Simulation summary

| Formula | Symmetry | Case | Method | Remark | E_m along [001] (no ZPE) [eV] | E_m along [001] (incl. r2SCAN ZPE) [eV] |
|---|---|---|---|---|---|---|
| Ti2N | P42/mnm | S migration by the interstitial mechanism, at rest S takes a site of N and pushes that atom out | r²SCAN+rVV10 on rescaled r²SCAN geometries | not checked against measurements; the lowest interstitial has a host atom off its site, which may take a high barrier to reach; in the undisturbed crystal it would dissolve less, bind to vacancies more strongly and perhaps move faster; reaching this path from the most stable site may cost more | 0.63 | 0.61 |